First-principles data

carbon substituted for oxygen near the interface of amorphous Al2O3 with the (001) face of bixbyite In2O3, in bixbyite In2O3, 6.2 Å from interface 1
functional: HSE06
remark: one site in one model; includes a wider rearrangement of the stack; an unsure charge correction; its depth differs with its charge; this method missed its lab check
position of the +6/+2 defect level above the bixbyite In2O3 valence band maximum: 2.41 eV

sapphire (Al2O3), (F_{O}–La_{Al}) defect complex, charge -1, atom: O with 3 Al at 1.83 to 1.86 Å, 1 F at 2.22 Å and 1 La at 2.59 Å, 2.2 Å from the defect
functional: r2SCAN ΔSCF
remark: such values missed their lab check
O 1s core-level shift relative to the perfect crystal: -1.33 eV
O 1s initial-state CLS vs. defect-free bulk: -1.25 eV
ΔE_B(O 1s) due to final-state effects (vs. the pristine host): -0.08 eV

amorphous In-Ga-Zn oxide (In:Ga:Zn = 3:2:1), O atom (bonded to 2 In and 2 Zn; 3.71 Å from the defect) at an O vacancy holding one H (charge -1; as H on metal; the missing O was bonded to 2 In, 1 Ga and 1 Zn; nearest metals Ga at 1.9 Å, Zn at 2.1 Å, In at 2.2 Å, In at 2.4 Å and In at 3.6 Å)
functional: HSE06 on r2SCAN geometries
remark: such values missed their lab check; a learned potential made the glass; it may ionize in a larger cell; metals trap two of the electrons, and in HSE06 such forms are almost never as stable as charge +1
¹⁷O quadrupole coupling constant (C_Q): -1.81 MHz

the third transition state in the aqueous cleavage of the Si-O bond of Si(OSiH3)F2-OSiH3 (a cluster model of SiO2) by HF2⁻, 1 further explicit water, etchant at 1 mol/L, associative path; at this point: Si-O breaks and 2 H transfers
functional: B3LYP-D4/C-PCM
Si–O_LG distance (LG: leaving group): 2.140 Å
imaginary-mode frequency ν_i (magnitude): 165 1/cm

amorphous In-Zn oxide (In:Zn = 2:1), Zn atom (bonded to 5 O at 1.97 to 2.19 Å), defect-free, quenched sample 5
functional: r2SCAN
remark: such values missed their lab check; a learned potential made the glass; the sign means little, as η is near 1
C_Q(⁶⁷Zn): -14.4 MHz
asymmetry parameter η of the electric field gradient tensor: 0.96

beta-Ga2O3 (space group C2/m, monoclinic), (Li_{Ga}–Zn_{Ga}) defect complex, charge 0, spin 1/2, on the Ga site with 4 O at a mean 1.84 Å and the Ga site with 4 O at a mean 1.84 Å, about C1 symmetry, nucleus: Ga with 6 O at 1.96 to 2.09 Å, 3.28 Å from the atom with the most spin
functional: PBEsol on HSE06 geometries
remark: the isotropic part lacks core polarization
isotropic hyperfine parameter a(⁶⁹Ga): -29.4 MHz
⁶⁹Ga anisotropic hyperfine parameter b (A∥ = a + 2b): -0.44 MHz

amorphous ternary oxide containing indium and gallium in a mole ratio of 2 to 1, In atom (bonded to 6 O; 3.81 Å from the defect) at an O vacancy holding one H (charge +1; as H on metal; the missing O was bonded to 2 In and 1 Ga; nearest metals Ga at 1.9 Å, In at 2.3 Å, In at 2.6 Å, In at 3.2 Å and In at 3.4 Å)
functional: r2SCAN
remark: not checked against measurements; a learned potential made the glass; without the cell's charged background, about 0.2 eV higher per unit of positive charge; with the core hole its sign may differ
In 1s binding energy shift in the initial-state approximation, relative to the In mean in the pristine film: -0.12 eV
initial-state contribution to the In 1s binding energy shift, referenced to the same atom with no defect present: 0.03 eV

CH3CH(CH3)OH* dissociating to CH3CH(CH2)OH* + H* on Ru(0001) at 3.1 Me-amd/nm², 1.59 nm² cell, Me-amd: N,N'-dimethylacetamidinate
functional: harmonic transition-state theory on RPBE//rev-vdW-DF2
remark: the barrier may be too high, as the path starts above the reactants' lowest state; may be too fast, as any rise to the separated fragments isn't counted
log10 of the reactive uptake coefficient at 300 °C, excluding site blocking by the layer: -29.1

additional Ar atom in a-Ti35Al15N50, lowest-energy site, averaged over cells
functional: r2SCAN
remark: a most stable site has a host atom moved to another place, and a lower one may have been missed; a learned potential made the glass
Ar–host nearest-neighbor distance: 2.60 Å
coordination number of Ar: 10.7

fluorinated monoclinic HfO2(001), with 7.6 bridging F per nm², B atom (in B2H6; bonded to 4 H, and to Hf of the surface) of reacted B2H6 (rearranged), coverage 0.95 per nm²
functional: PBEsol ΔSCF on r2SCAN+rVV10 geometries
remark: its lab check passed, but had no case like this; one of several forms of this termination; the surface is metastable, as it has a lower form; other products may be lower
B 1s core-level binding energy (CLBE, from the surface's pre-adsorption vacuum level, aligned to one measured peak): 194.26 eV

low-density amorphous InGaZnO4 (5.24 g/cm³), O atom (bonded to 1 In and 2 Zn; 3.86 Å from the defect) at an O vacancy with one H 2.3 Å away (charge +1; as H on metal; the missing O was bonded to 1 In, 1 Ga and 1 Zn; the metals nearest to the vacant site are In at 2.1 Å, Zn at 2.4 Å, Ga at 3.3 Å, In at 3.5 Å and Zn at 3.7 Å)
functional: LAK on r2SCAN geometries
remark: such values missed their lab check; a learned potential made the glass; includes a lasting rearrangement of the glass
¹⁷O quadrupole coupling constant (C_Q): 2.35 MHz

amorphous ternary oxide containing gallium and zinc in a mole ratio of 1 to 5, O atom (of a hydroxyl; neighbours Zn at 1.97 Å (which has 4 O), Zn at 1.98 Å (4 O), Zn at 2.46 Å (5 O); H at 0.971 Å; 0.97 Å from the defect) at interstitial H (charge +1; as a hydroxyl; nearest metals Zn at 2.3 Å, Zn at 2.3 Å, Zn at 2.5 Å, Zn at 2.6 Å and Zn at 2.6 Å)
functional: HSE06 ΔSCF on r2SCAN geometries
remark: a learned potential made the glass; without the cell's charged background, about 0.2 eV higher per unit of positive charge
O 1s XPS binding energy shift vs. the mean over O atoms in the defect-free film: 1.14 eV

Os (space group P6_3/mmc, hexagonal), Au diffusion by exchange with a vacancy, occupying the Os lattice site, associated with a missing Os atom
functional: PBEsol on r2SCAN geometries
remark: the same calculation in r2SCAN missed its lab check on differences between solutes
Q with thermal equilibrium vacancies: 6.12 eV
activation energy of diffusion at a fixed vacancy concentration: 2.64 eV

hydroxyl-covered wurtzite-type ZnO(0001) bearing 5.6 bridge-bonded OH groups per square nanometer, surface Zn atom (bonded to 4 O; 1.3 Å below the adsorbate-free surface's top heavy atom; one of 4 alike) beside intact adsorbed SiF4, adsorption density 0.92 nm⁻²
functional: r2SCAN ΔSCF on r2SCAN+rVV10 geometries
remark: its lab check passed, but had no case like this; the slab has an unscreened polarization field; a bond of the surface opens
relaxation contribution to the Zn 2p3/2 chemical shift with respect to the substrate peak: 0.20 eV

reaction Ir(EtCp)(CO)2* → Ir(CO)2* + (EtCp)* on Ir(111) precovered with 7.4 O per nm², A = 1.61 nm²
functional: rev-vdW-DF2
remark: this method missed its lab check on clean surfaces' barriers
activation energy from the adsorbed reactant: 0.44 eV
E_TS − E(gas-phase reactant): -1.58 eV
transition-state energy relative to that on the clean surface, both referenced to the gas phase: 1.67 eV

SnSSe (S-Sn-Se from the bottom) on GaSe bilayer in AbbA BaC stacking, stacking notation starts at the bottom, capitals mark anions, common in-plane lattice imposed on the layers
functional: r2SCAN+rVV10
remark: not checked against measurements
calculated energy band gap: 0.65 eV